First-principles data

HSE06 + transition-state theory with a kT/h prefactor gives a Si dangling bond (backed by three Si, a centre of the Pb family) near the interface of SiO2/Si(001) interface (model 2) (1.1 Å into the Si from interface 1, total charge -1, reaction: Si-H → H in one of that atom's back bonds) (remark: one path at one site in one model; a carrier stays in the bands, so the reacting atoms have another charge; this method missed its lab check) a base-10 logarithm of the zero-point-corrected forward rate in s⁻¹ at 125 °C of -8.3, a base-10 logarithm of the zero-point-corrected forward rate in s⁻¹ at 400 °C of 0.6, a log10(k_rev/s⁻¹) with zero-point energy correction at 125 °C of 10.1 and a log10(k_rev/s⁻¹) with zero-point energy correction at 400 °C of 11.5.
HSE06 + transition-state theory with a kT/h prefactor gives a Si dangling bond (backed by two Si and one Ge, a model of the Pb1 centre) near the interface of SiO2 on Si0.75Ge0.25(001) strained to Si (1.0 Å into the Si0.75Ge0.25 from interface 1, total charge 0, reaction: Si• + NH3 → Si-NH2 + H) (remark: one path at one site in one model; the bonds that change differ from those named; the released atom ends up bonded, not free; not checked against measurements) a base-10 logarithm of the zero-point-corrected forward rate in s⁻¹ at 125 °C of -7.0 and a base-10 logarithm of the zero-point-corrected forward rate in s⁻¹ at 400 °C of 1.4.
RPBE + transition-state theory with a kT/h prefactor predicts that a regular Si-O bond near the interface of amorphous La2O3 on amorphous SiO2 (2.7 Å into the amorphous SiO2 from interface 1, total charge 0, reaction: Si-O + HCl → Si-Cl + H-O) (remark: one path at one site in one model; not checked against measurements) has a base-10 logarithm of the zero-point-corrected forward rate in s⁻¹ at 125 °C of -27.6, a base-10 logarithm of the zero-point-corrected forward rate in s⁻¹ at 400 °C of -10.8, a log10(k_rev/s⁻¹) with zero-point energy correction at 125 °C of -32.6 and a log10(k_rev/s⁻¹) with zero-point energy correction at 400 °C of -13.8.
HISS + transition-state theory with a kT/h prefactor predicts that a Ga dangling bond (backed by three N) near the interface of SiO2 on the polar faces of Al0.25Ga0.75N (0.6 Å into the Al0.25Ga0.75N from interface 1, the metal face, (0001), of Al0.25Ga0.75N against SiO2, total charge 0, reaction: Ga-F + H2O → Ga-OH + HF) (remark: one path at one site in one model; more than one step, with one saddle converged; not checked against measurements) has a base-10 logarithm of the zero-point-corrected forward rate in s⁻¹ at 125 °C of -4.4 and a base-10 logarithm of the zero-point-corrected forward rate in s⁻¹ at 400 °C of 2.9.
HISS + transition-state theory with a kT/h prefactor predicts that a Si dangling bond (backed by two Si and one O) near the interface of Al2O3 on Si(001) (0.6 Å into the Si from interface 1, the upper (001) face of Si against Al2O3, total charge 0, reaction: Si-H → bare Si + H on a nearby anion) (remark: one path at one site in one model; the same calculation in HSE06 missed its lab check) has a base-10 logarithm of the zero-point-corrected forward rate in s⁻¹ at 125 °C of -13.9 and a base-10 logarithm of the zero-point-corrected forward rate in s⁻¹ at 400 °C of -2.7.
r2SCAN + transition-state theory with a kT/h prefactor gives an O vacancy near the interface of a HfO2 and SiO2 bilayer on Si(110), HfO2 outermost (4.8 Å into the amorphous HfO2 from interface 2, the first interface of SiO2 with HfO2, total charge +1, reaction: H in the O vacancy → the vacancy + H on a nearby anion) (remark: one path at one site in one model; not checked against measurements) a base-10 logarithm of the zero-point-corrected forward rate in s⁻¹ at 125 °C of -22.8 and a base-10 logarithm of the zero-point-corrected forward rate in s⁻¹ at 400 °C of -8.0.
HSE06 + transition-state theory with a kT/h prefactor gives an O vacancy near the interface of SiO2 on the polar faces of 4H-SiC (3.1 Å into the amorphous SiO2 from interface 1, the Si face, (0001), of 4H-SiC against SiO2, total charge +1, reaction: Si-H-Si → Si-Si + H on a nearby anion) (remark: one path at one site in one model; not checked against measurements) a base-10 logarithm of the zero-point-corrected forward rate in s⁻¹ at 125 °C of -16.3, a base-10 logarithm of the zero-point-corrected forward rate in s⁻¹ at 400 °C of -4.1, a log10(k_rev/s⁻¹) with zero-point energy correction at 125 °C of -12.9 and a log10(k_rev/s⁻¹) with zero-point energy correction at 400 °C of -2.1.
HISS + transition-state theory with a kT/h prefactor gives an O vacancy near the interface of HfO2/SiO2 on Si0.5Ge0.5(001) strained to Si (0.3 Å into the Si0.5Ge0.5 from interface 1, the upper (001) face of Si0.5Ge0.5 against SiO2, total charge 0, reaction: Si-Si + H2O → Si-OH + H-Si) (remark: one path at one site in one model; the molecule starts bonded to another atom; not checked against measurements) a base-10 logarithm of the zero-point-corrected forward rate in s⁻¹ at 125 °C of -29.6 and a base-10 logarithm of the zero-point-corrected forward rate in s⁻¹ at 400 °C of -12.0.